Calculated properties

InGaAlP<sub>3</sub> (space group Cm, No. 8), (010)-oriented surface, t<sub>film</sub> = 3.9 Å
functional: PBEsol
electron affinity: 3.76 eV

antifluorite Na<sub>2</sub>Se, (110)-oriented surface, t<sub>film</sub> = 9.7 Å
functional: PBEsol
electron affinity: 2.56 eV

InGaAlAs<sub>3</sub> (space group P3m1, No. 156), (11-20)-oriented surface, t<sub>film</sub> = 6.1 Å
functional: HSE06@PBE
electron affinity: 4.60 eV

tetragonal LaOCl (space group P4/nmm), (100) surface, 4.1 Å film
functional: PBE
electron affinity: 2.09 eV

3R-MoSe2 (space group R3m), sheet, 2 layers
functional: MS2
remark: doubtful
electron affinity: 3.99 eV

Al5PAs3Sb (space group Cm), (010) surface, 8.1 Å film
functional: r2SCAN
electron affinity: 4.11 eV

Cd<sub>2</sub>PI (space group P3m1, No. 156), (11-20)-oriented surface, t<sub>film</sub> = 4.3 Å
functional: PBEsol
electron affinity: 3.42 eV

chalcopyrite CuInSe<sub>2</sub> (space group I-42d, No. 122), (110)-oriented surface, t<sub>film</sub> = 8.3 Å
functional: LDA
electron affinity: 4.76 eV
measured: CuInSe2 (I-42d): electron affinity = 4.58 eV

rock-salt RbH, (110)-oriented surface, t<sub>film</sub> = 10.5 Å
functional: revPBE+D3(BJ)
electron affinity: 0.35 eV

Sb<sub>2</sub>S<sub>2</sub>BrI (space group Pmn2<sub>1</sub>, No. 31), two-dimensional (2D) nanosheet, 2-layer-thick film
functional: LDA
electron affinity: 4.33 eV

layered perovskite Sr<sub>2</sub>TiO<sub>4</sub>, (001)-oriented surface, t<sub>film</sub> = 18.8 Å
functional: PBEsol
electron affinity: 2.09 eV

HfZrO<sub>4</sub> (space group Pc, No. 7), (010)-oriented surface, t<sub>film</sub> = 5.2 Å
functional: HSE06@PBE
electron affinity: 2.69 eV

InAlO<sub>3</sub> (space group R3c, No. 161), (11-20)-oriented surface, t<sub>film</sub> = 5.2 Å
functional: r2SCAN
electron affinity: 4.44 eV

Rb<sub>2</sub>SiF<sub>6</sub> (space group Fm-3m, No. 225), (110)-oriented surface, t<sub>film</sub> = 12.2 Å
functional: optB88-vdW
electron affinity: 1.19 eV

InGaN2 (space group P3m1), (11-20) surface, 6.7 Å film
functional: revPBE+D3(BJ)
electron affinity: 4.34 eV

CuPt-ordered InGaSb2 (space group R3m), (11-20) surface, 9.1 Å film
functional: SCAN
electron affinity: 3.99 eV